Computed values

HSE06 on r2SCAN geometries gives an O atom (neighbours Ga at 1.77 Å (which has 4 O), Ga at 1.78 Å (3 O); 3.28 Å from the defect) at an O vacancy (charge +1; the missing O was bonded to 4 Ga; nearest metals Ga at 1.7 Å, Ga at 2.1 Å, Ga at 2.2 Å, Ga at 2.3 Å and Ga at 3.3 Å) in amorphous Ga2O3 (a-Ga2O3) (remark: a learned potential made the glass; this form is never the stable one in HSE06) an integrated s spin density within the atom's PAW sphere of 0.003 electrons and a p-projected spin density integrated over the atomic PAW sphere of 0.046 electrons.
HSE06 on r2SCAN geometries predicts that an In atom (neighbours O at 2.01, 2.06, 2.07 and 2.13 Å; nearest metal In at 3.18 Å; 3.41 Å from the defect) at an O vacancy (charge +1; the missing O was bonded to 1 In, 1 Ga and 1 Zn; nearest metals In at 2.3 Å, Zn at 2.3 Å, Ga at 2.6 Å, Zn at 3.2 Å and Zn at 3.4 Å) in InGaZnO4 (amorphous, low density, 5.53 g/cm³) (remark: a learned potential made the glass; it may ionize in a larger cell) has an integrated s spin density within the atom's PAW sphere of 0.005 electrons, a p-projected spin density integrated over the atomic PAW sphere of 0.000 electrons and a d spin density integrated over the atom's PAW sphere of -0.001 electrons.